Calculated properties

[RPBE//r2SCAN+rVV10] amorphous Si3N4 with 4.3 NH2 and 4.3 NH per nm², etch step (*N)SiF3 + HF(g) + HF(g) → *NH + HF(g) + SiF4(g) (HF breaking the last Si-N back bond, with a second HF as the proton's relay; once the site has reacted with 2 HF), at a site where one Si atom starts bonded to F at 1.58, F at 1.58, F at 1.58, N at 1.67 Å, 1.16 nm² cell (remark: not checked against measurements; a proton is already shared or passed in the adsorbed state; one patch of a glass that a learned potential made; one site of one small amorphous model; the surface is metastable, as it has a lower form): co-adsorption energy of both molecules before reaction (negative if bound) = -0.97 eV
[r2SCAN+rVV10] layered hexagonal (held flat) ZnO with Co on 8.33% of the cation sites, stress-free, one quasi-random Zn44Co4O48 cell: volume per cation site = 22.38 Å³, c/a ratio = 1.299, net spin moment of the cell (from a start with parallel spins) = 12 μB
[DD-PBE0 on r2SCAN geometries] an extra Sr atom in amorphous Si2N2O, charge 0, mean over cells' lowest sites (remark: not checked against measurements; a learned potential made the glass; the guest binds to a flaw of the glass in some cells; the glass settled further in some cells): solution energy (against a free Sr atom) = -3.30 eV
[r2SCAN molecular dynamics] MoS2, recoil event initiated on the molybdenum sublattice, 2H, 6-fold S-coordinated PKA, 150 atoms, T = 0 K, r2SCAN+rVV10 lattice constants, PKA direction [-1 0.52 0.48 0.11] at 36° to a bond, impact parameter 0.9 Å on the Mo atom 3.0 Å ahead: farthest excursion of the struck atom (after a recoil of 32.6 eV) = 3.73 Å, farthest excursion of the struck atom (after a recoil of 35.7 eV) = 3.75 Å
[rev-vdW-DF2//r2SCAN+rVV10] formerly bare NbN(100) after exchanging 1.3 N per nm² for Cl at 3 Cl per N, surface unit cell of 0.78 nm²: work function = 5.41 eV, change in work function from the unmodified surface = 1.85 eV
[optB88-vdW//rev-vdW-DF2] SiH3OCH3* dissociation to CH3O* and SiH3* on the Si termination of ZrSi2(021) (c < a < b setting) (remark: the same calculation in rev-vdW-DF2 missed its lab check): activation barrier from the adsorbed reactant = 0.21 eV, energy of the transition state relative to the gas-phase reactant = -0.58 eV
[r2SCAN+rVV10//rev-vdW-DF2] the reaction Mo((CH3)3CN)2(N(CH3)2)2* → Mo((CH3)3CN)2(CH3NCH2)(N(CH3)2)* + H* on Si-terminated tetragonal MoSi2(112) precovered with 3.6 I per nm², 1.65 nm² cell (remark: the same calculation in rev-vdW-DF2 missed its lab check on clean surfaces' barriers; it binds differently on the clean surface): energy of the transition state less that on the clean surface, both relative to the gas = 0.59 eV
[PBEsol] isolated Co adatom on Rh(111) under 3% biaxial compressive strain: distance to the nearest Rh atom (at its lowest site) = 2.34 Å, height above the clean surface's outermost atom (at its lowest site) = 1.80 Å, Bader charge (at its lowest site) = 0.34 e, magnitude of its Hirshfeld spin moment (at its lowest site) = 2.12 μB, energy in the hcp hollow less that in the fcc hollow = -0.008 eV
[r2SCAN+rVV10] polar orthorhombic (Pca21) ZrO2 with Y on 12.5% of the cation sites and compensating vacancies on 3.12% of the O sites, (001) film at +2% biaxial strain, one quasi-random Zr28Y4O62 cell (remark: a more distorted form of the stress-free polar phase is lower): mean bond length of Zr = 2.149 Å
[HISS] O-site vacancy in 5:1 In:Ge amorphous oxide (cation atomic ratio), averaged over sites (remark: a learned potential made the glass; leaves out levels buried in the valence band, so may be too shallow; some of its traps are shallow in r2SCAN, and may ionise in a larger cell): filled Kohn-Sham defect level relative to the conduction band minimum (charge 0) = -1.60 eV
[LAK with a full core hole on r2SCAN geometries] non-crystalline In–Ga–Zn oxide with [In]:[Ga]:[Zn] = 1:2:1, O atom (of a hydroxyl; neighbours Ga at 1.87 Å (which has 4 O), Zn at 2.10 Å (5 O); H at 0.985 Å; 0.98 Å from the defect) at interstitial H (charge +1; as a hydroxyl; nearest metals Ga at 2.4 Å, Ga at 2.8 Å, Ga at 2.8 Å, Zn at 2.8 Å and Ga at 2.9 Å), 1 eV smearing, energy calibration from the experimental ZnO peak position (remark: not checked against measurements; a learned potential made the glass; includes a lasting rearrangement of the glass): peak cross-section of the O K-edge absorption (1st of 2 peaks) = 1.17 Mb, peak cross-section of the O K-edge absorption (2nd of 2 peaks) = 0.49 Mb
[PBE0-D3(BJ) on r2SCAN+rVV10 geometries] Si22C22O33H66 supercell representing low-k OSG (SiCOH) with one terminal methyl per Si, reaction Si-O + H2S → Si-SH + H-O of one molecule with one Si-O bond, one site selected for low final-state energy, d(Si–O) = 1.65 Å, ∠Si–O–Si = 128°, attacked Si with 3 O and 1 C neighbors, leaving O with 2 Si (remark: the glass is a bond-switching model): calculated gap of the cell at Γ (before the molecule comes) = 7.60 eV, calculated gap of the cell at Γ (with the molecule beside it, before it reacts) = 6.72 eV, calculated gap of the cell at Γ (at the transition state) = 6.23 eV, calculated gap of the cell at Γ (in the product) = 7.17 eV
[r2SCAN ΔSCF] monoclinic ZrO2, Cr_Zr, charge +2, atom: O with 1 Cr at 1.67 Å and 2 Zr at 2.40 to 2.47 Å, 1.7 Å from the defect (remark: such values missed their lab check; metastable, as the same atoms form a lower defect; the ground state's spin is unsure): initial-state part of the O 1s shift (relative to the same site in the perfect crystal) = 2.60 eV
[r2SCAN+rVV10] a shorted capacitor of polar (Pca21) Hf0.5Zr0.5O2 (001) between O-ended IrO2(100) electrodes, 8 cation planes thick, ordered alloy, rutile IrO2 strained to fit the film, abrupt single-domain model, polarization counted from cubic fluorite, with 1/2 O added and 1/2 H added for each outermost cation at its top interface (remark: not checked against measurements; sensitive to spin): difference between the polarities in the two interfaces' mean electron barrier (polarized up minus down) = 0.95 eV
[DD-r2SCAN] zinc-blende ZnS [F-43m], Ti_Zn, energetically preferred configuration in each charge state (remark: not checked against measurements): relaxation volume (charge +2, Fermi level at the valence band top) = 13.3 Å³, relaxation volume (charge +2, Fermi level at the conduction band bottom) = 33.0 Å³, slope of the formation energy with tensile biaxial strain in the (001) plane (charge +2, Fermi level at the valence band top) = -53 meV/%, slope of the formation energy with tensile strain under uniaxial stress along [110] (charge +2, Fermi level at the valence band top) = -27 meV/%
[r2SCAN ΔSCF on r2SCAN+rVV10 geometries] (SH + H)/Ge(100)-(2×1) (one pair per dimer, all SH on one side of the row), Cl atom (in Cl3Hf; bonded to Hf; Cl-Hf 2.38 Å; one of 2 alike) of the adsorbed product of the step S-H* + HfCl4 → S-HfCl3* + HCl, coverage 0.78 × 10¹⁴ cm⁻² (remark: its lab check passed, but had no case like this; the product may have lower forms): core-level Cl 2p3/2 binding energy (from the vacuum level of the adsorbate-free surface, calibrated to one measured line) = 203.58 eV